Sn3Ti7H2 [Cmmm, No. 65]
functional: r²SCAN
incompressibility: 114 GPa

CaPb2Sb2 [R-3m]
functional: r²SCAN+rVV10
incompressibility: 35 GPa

Fe2W [P63/mmc, No. 194]
functional: r²SCAN
incompressibility: 229 GPa

NbTi5C5 [C2/m, No. 12]
functional: r²SCAN
incompressibility: 235 GPa